{"formula": "amorphous SiO2 with 4.1 OH per nm²", "case": "band of the O-H stretch of hydrogen-bonded OH bonded to Si (the higher in wavenumber of 2 such; one mode per cell) at the reacting site before the step O-H* + O-SiH3* → (O)2SiH2* + H2 (earlier: SiH3(NiPr2) binds at O-H and loses NiPr2 as HNiPr2), 1.5 nm² cell", "xc": "PBEsol", "remark": "one small patch, and a learned potential made the glass", "d_avg of the bonds involved in the stretching mode [Å]": 0.985}
{"formula": "gas-phase reaction BiH3 → BiH + H2", "xc": "ωB97M-V//PBE0-D3(BJ)", "remark": "not checked against measurements; spin-orbit coupling is treated only roughly", "ΔH_298K for the reaction [kJ/mol]": 17.0, "ΔG (298 K, 1 bar) [kJ/mol]": -14, "ΔG (500 K, 1 bar) [kJ/mol]": -36, "ΔG (700 K, 1 bar) [kJ/mol]": -58}
{"formula": "amorphous InGaZnO4", "case": "O atom (bonded to 3 Ga; 3.00 Å from the defect) at an O vacancy holding two H (charge 0; as two H on metals; the missing O was bonded to 1 In and 2 Ga; nearest metals Ga at 2.0 Å, Ga at 2.0 Å, In at 2.4 Å, Zn at 2.9 Å and Zn at 3.0 Å)", "xc": "LAK on r²SCAN geometries", "remark": "such values missed their lab check; a learned potential made the glass", "¹⁷O quadrupole coupling constant (C_Q) [MHz]": 4.79}
{"formula": "HfO2(001) (monoclinic, clean surface)", "case": "ordered monolayer of the thiol C8H18S (R-SH → RS* + H*, R = octyl, H* on a surface anion), coverage 2.53 molecules nm⁻², 2 per surface cell", "xc": "rev-vdW-DF2", "remark": "this kind of calculation missed its lab check; such changes were mostly too negative; includes a rearrangement of the surface", "work function change upon coating (vacuum level shift, no band bending) [eV]": -0.57}
{"formula": "Si(100)-(2×1), with one H on each dimer atom", "case": "Br atom (bonded to Si of the surface; one of 2 alike) of reacted Br2 (split into 2 × Br (on Si)), coverage 0.85 per nm²", "xc": "HSE06 ΔSCF on r²SCAN+rVV10 geometries", "remark": "not checked against measurements; other products may be lower", "Br 3d5/2 core-electron binding energy shift (ΔCEBE) relative to Br bound to Br in an isolated Br2 molecule [eV]": -3.41}
{"formula": "non-crystalline Al2O3 with 7.2 surface OH groups per square nanometer", "case": "full inhibitor layer of CF3COOH (bound by CF3COOH + OH* → C2O2F3* + H2O), lateral cell area 1.11 nm², 3.6 molecules per square nanometre", "xc": "HSE06-D3(BJ)//r²SCAN+rVV10", "remark": "r2SCAN+rVV10 missed its lab check on layers' densities and losses; one patch of a glass that a learned potential made; the slab has a lower form", "mean reaction energy, ΔE_rxn, per molecule [eV]": -0.58, "reaction energy of re-inserting the least stable molecule into the layer [eV]": -0.19}
{"formula": "wurtzite AlN with 4.17% Zn and 2.08% V on the cation sublattice", "case": "0 GPa, Al45Zn2VN48 quasirandom supercell, single configuration", "xc": "r²SCAN+rVV10", "average Z*_Born(N) for directions perpendicular to c [e]": -2.54, "mean c-axis Born effective charge of N [e]": -2.71}
{"formula": "AlCl3 adsorbed on fluorinated rutile GeO2(110) with 5.6 terminal and 5.6 bridging F per nm²", "case": "coverage 0.93 per nm², reacted: split into AlFCl2 (with F from the surface, on F) and Cl (on Ge), 1 Al-Cl bond opened", "xc": "HSE06-D3//r²SCAN+rVV10", "remark": "not checked against measurements; depends on the slab's thickness; counts from the monomer, though the vapour can be largely dimers; other products may be lower", "reactive adsorption energy from the gas (negative if exothermic) [eV]": -1.10}
{"formula": "amorphous In-Ga-Zn-O (In:Ga:Zn = 1:2:1)", "case": "Ga atom (bonded to 4 O; 3.94 Å from the defect) at an O vacancy (charge +2; the missing O was bonded to 2 In and 1 Ga; nearest metals Ga at 2.0 Å, In at 2.0 Å, In at 2.9 Å, In at 3.4 Å and Ga at 3.5 Å)", "xc": "LAK on r²SCAN geometries", "remark": "such values missed their lab check; a learned potential made the glass; includes a lasting rearrangement of the glass", "NQCC C_Q for Ga-71 [MHz]": 6.8}
{"formula": "a single Mo adatom on one layer of pseudomorphic Zn on Cu(100)", "xc": "transition-state theory on RPBE with r²SCAN+rVV10's prefactor", "remark": "not checked against measurements; the adatom is metastable, as it's lower once it enters or rearranges the surface; the adatom is partly embedded, or the surface buckles under it; the added element's arrangement is assumed", "hopping rate per path in the easiest direction at 25 °C [s⁻¹]": 620000, "hopping rate per path in the easiest direction at 100 °C [s⁻¹]": 1.3e+07, "hopping rate per path in the easiest direction at 250 °C [s⁻¹]": 4.1e+08, "hopping rate per path in the easiest direction at 400 °C [s⁻¹]": 2.7e+09}
{"formula": "clean Ru(0001)", "case": "RuO4 adsorbed on a full inhibitor layer of butylamine (bound by BuNH2 → C4H10N* + ½ H2; 2.5 per nm²), less one molecule per cell,, A = 1.57 nm² per cell", "xc": "r²SCAN+rVV10", "remark": "a better pose may have been missed; the adsorbed precursor has a lower state, perhaps behind a barrier", "nearest-neighbour distance from the molecule's O to surface Ru [Å]": 1.92, "Δz of the precursor's Ru from the undisturbed layer's top heavy atom, positive above it [Å]": -2.0, "Bader net charge of the adsorbate [e]": -1.91}
{"formula": "β-Si3N4(0001) with NH2 and NH coverages of 6.0 and 6.0 nm⁻²", "case": "etch step (*N)2SnF2 + H2O(g) → (*N)SnF2(OH) + *NH (H2O breaking the Sn-N back bond; once the site has reacted with 1 HF; Sn in place of the reacting Si atom; the site also has a dative bond to *NH2), simulation cell of 1.50 nm²", "xc": "r²SCAN+rVV10", "ZPE correction to the activation energy from the adsorbed state [eV]": -0.07, "zero-point correction to the barrier measured from the separated reactants [eV]": 0.02, "ZPE correction to the reactant adsorption energy [eV]": 0.09, "ΔZPE of reaction, from isolated reactants to product [eV]": 0.10}
{"formula": "Ti(C2H4)F3* → TiF3* + C2H4* on the Al-terminated γ-TiAl (110) surface", "xc": "rev-vdW-DF2", "transition-state Ti–C bond length for the bond being broken [Å]": 3.82, "abs(ν_imag) at the TS, rigid slab [cm⁻¹]": 46, "Q_ads^TS (Bader, net) [e]": -2.77, "ZPE correction to Ea,fwd [eV]": -0.03}
{"formula": "aqueous [La(OH)(H2O)7]²⁺", "case": "dodecahedral, singlet", "xc": "B3LYP-D4/C-PCM with 12 explicit outer waters", "average La–O distance to the hydroxo ligands [Å]": 2.450, "mean La–O(water) bond distance [Å]": 2.679, "mean number of H-bonds donated by the solute to the outer waters": 14.5, "average number of hydrogen bonds accepted from outer-sphere water molecules": 7.5}
{"formula": "gas-phase reaction Al(acac)(CH3)2 → Al(CH3C(O)CHC(CH2)O)(CH3) + CH4", "case": "acac: acetylacetonate", "xc": "PBE0-D3(BJ)", "remark": "the same calculation in ωB97M-V missed its lab check on main-group barriers", "transition-state enthalpy relative to reactants at 298 K, one step [kJ/mol]": 211.1, "one-step entropy of activation (298 K, 1 bar) [J/(mol K)]": -23}
{"formula": "CaHfO3 in its perovskite form", "case": "space group Pnma, zero stress, pseudocubic axes with a ≤ b ≤ c", "xc": "PBEsol", "remark": "the same calculation in PBEsol on the r2SCAN+rVV10 structure missed its lab check", "clamped-ion permittivity ε∞,a": 4.39, "bb component of the electronic dielectric tensor": 4.46, "ε∞ (E ∥ c)": 4.46}